DFT results

Calculations on interstitial hydrogen in amorphous InGaZnO₄ (defect charge +1, hydroxyl bridging Zn and In via its O, with bonds of 1.94 and 2.09 Å respectively, H to next O 1.91 Å) with r2SCAN (remark: a learned potential made the glass; this method's wavenumbers just missed their lab check) yield a harmonic O–H stretch wavenumber of 3586 1/cm, an O–H distance of 0.972 Å and a Bader charge on H of 0.61 e.